WS2, sheet, -0.5% uniaxial strain along a shortest lattice vector by MACE-MPA-0 (machine-learned potential) -> strain energy per atom 0.332 meV/atom, 2D uniaxial stress σ (positive in tension) -0.730 N/m
BeCd4Se2Te3 in Cm, +2% uniaxial strain along [001] by revTPSS -> strain energy per atom 1.130 meV/atom, applied uniaxial stress (σ > 0 for tension) 0.626 GPa